1. Ga₆P₅Sb [Cm], neutral Ga on the P site (site 3 of 3), 36-atom supercell, elemental reference states: SevenNet-l3i5 (machine-learned potential) defect formation energy 0.88 eV
2. SrPtAl₆ [P4/mmm], neutral Pt vacancy, 32-atom supercell, elemental reference states: r2SCAN meta-GGA defect formation energy 4.42 eV
3. Ti₂NbGe₂ [P4/mbm], neutral Ti vacancy, 40-atom supercell, elemental reference states: r2SCAN meta-GGA defect formation energy 3.23 eV
4. Hf₂CoCu₃Al₂ [P3m1], neutral Al self-interstitial, 32-atom supercell, elemental reference states: HSE06 hybrid DFT (remark: doubtful: it includes the strain energy of another functional's geometry) defect formation energy 0.35 eV
5. Y₂MnS₄ [Cmc2₁], neutral S vacancy (site 3 of 4), 28-atom supercell, elemental reference states: MACE-MPA-0 (machine-learned potential) (remark: not the ground state) defect formation energy 3.58 eV
6. Ta₂Se, neutral Ta vacancy (13-fold site) in a sheet, supercell size: 54 atoms, chemical potential limit: Se-rich: optB88-vdW (remark: doubtful: it includes the strain energy of another functional's geometry) defect formation energy -0.22 eV
7. In5S7 [C2/m], neutral S vacancy (site 1 of 4), 36-atom cell, S-rich: HSE06 hybrid DFT (remark: doubtful: it includes the strain energy of another functional's geometry) defect formation energy 1.93 eV
8. VCrMnGe [F-43m], neutral Cr on the vanadium site, 32-atom supercell, elemental reference states: DFT (PBEsol) (remark: doubtful) defect formation energy 0.65 eV
9. Sr₅Pb₃F [Fmmm], neutral F self-interstitial, 36-atom supercell, elemental reference states: r2SCAN meta-GGA defect formation energy -4.73 eV
10. Cu₃Ga₃Se₂Te₄ [Cc], neutral Te vacancy (site 4 of 4), 24-atom supercell, elemental reference states: optB88-vdW (remark: doubtful: it includes the strain energy of another functional's geometry) defect formation energy 1.75 eV
11. La₃Pd [Cmcm], neutral La vacancy (14-fold site), supercell size: 24 atoms, chemical potential limit: Pd-rich: r2SCAN+SOC (remark: doubtful: it includes the strain energy of another functional's geometry) defect formation energy 1.15 eV
12. TiIrSi [P31m], neutral Si vacancy (next to 6 Ir and 3 Ti), 27-atom cell, from the pure elements: BEEF-vdW (remark: doubtful: it includes the strain energy of another functional's geometry) defect formation energy 2.16 eV
13. Sc₃Rh₂Ag [P4/mmm], neutral Ag vacancy, 24-atom supercell, elemental reference states: vdW-DF3-opt2 (remark: doubtful: it includes the strain energy of another functional's geometry) defect formation energy 1.35 eV
14. AgHgF₆ [P-1], neutral Hg self-interstitial, 32-atom supercell, elemental reference states: HSE06 hybrid DFT (remark: doubtful: it includes the strain energy of another functional's geometry) defect formation energy -4.62 eV
15. ordered In₀.₂Ga₀.₈N [Cm], neutral N vacancy (site 4 of 5), 30-atom supercell, elemental reference states: SOGGA (remark: doubtful: it includes the strain energy of another functional's geometry) defect formation energy 2.43 eV
16. In₃Al₄P₄Sb₃ [R3m], neutral Al vacancy (site 2 of 4), 42-atom supercell, elemental reference states: PET-OMat-S (machine-learned potential) defect formation energy 0.50 eV
17. Y4AsP2 [P21/m], neutral P-on-As antisite, 28-atom cell, from the pure elements: HSE06 hybrid DFT (remark: doubtful: it includes the strain energy of another functional's geometry) defect formation energy 0.13 eV
18. PtNi6AgAl8 [Cmmm], neutral Ni vacancy (site 1 of 3), 32-atom cell, from the pure elements: PET-OMat-S (machine-learned potential) defect formation energy 1.13 eV
19. BaAuAl₂Ge [I4mm], neutral Ba vacancy, 25-atom supercell, elemental reference states: HSE06 hybrid DFT (remark: doubtful: it includes the strain energy of another functional's geometry) defect formation energy 3.34 eV
20. RbK₄CuSb₂ [R-3m], neutral Rb vacancy, 32-atom supercell, elemental reference states: DFT (PBEsol) defect formation energy 0.76 eV
21. Sr2HgP2 [Cmc21], neutral Sr vacancy (5-fold site), 30-atom cell, from the pure elements: DFT (PBEsol) (remark: doubtful) defect formation energy 4.45 eV
22. HgZnSeTe [Pm], neutral Te vacancy (next to 2 Hg and 2 Zn), 24-atom cell, from the pure elements: DFT (PBEsol) defect formation energy 1.72 eV
23. La3Rh2PtSn3 [P31m], neutral Sn-on-Rh antisite, 27-atom cell, from the pure elements: PET-MAD-S 1.6 (machine-learned potential) defect formation energy 0.93 eV
24. CsRbMg₂Bi₂ [P4mm], neutral Rb on the Cs site, 48-atom supercell, elemental reference states: r2SCAN meta-GGA defect formation energy 0.03 eV
25. Ti₄C₂AsP [P-6m2], neutral Ti vacancy (site 2 of 2), 32-atom supercell, elemental reference states: DFT (PBEsol) defect formation energy 4.90 eV
26. Rb₂NaZrOF₅ [I4mm], neutral Na on the Rb site, 30-atom supercell, elemental reference states: DFT (PBEsol) defect formation energy 0.56 eV
27. Ga4NPAs2 [Amm2], neutral As vacancy, 32-atom cell, from the pure elements: DFT-LDA (remark: doubtful: it includes the strain energy of another functional's geometry) defect formation energy 1.98 eV
28. VCr₃ [Cmcm], neutral C in an interstitial position, supercell size: 32 atoms, chemical potential limit: V-rich: DFT (PBEsol) defect formation energy 0.88 eV
29. TaNb₂MoCo₁₂ [I4mm], neutral Co vacancy (site 2 of 4), 32-atom supercell, elemental reference states: MACE-MPA-0 (machine-learned potential) defect formation energy 1.85 eV
30. Mg₃Al₁₃ [Amm2], neutral Al on the Mg site (next to 11 Al and 1 Mg), supercell size: 32 atoms, chemical potential limit: Mg-rich: HSE06 hybrid DFT (remark: doubtful: it includes the strain energy of another functional's geometry) defect formation energy -0.07 eV
31. HfMoFe₄ [F-43m], neutral Mo vacancy, 24-atom supercell, elemental reference states: r2SCAN meta-GGA (remark: doubtful) defect formation energy 2.73 eV
32. Ba₆PtAu₂Zn [R3], neutral Zn on the Au site (next to 1 Zn), 30-atom supercell, elemental reference states: DFT (PBEsol) defect formation energy 1.30 eV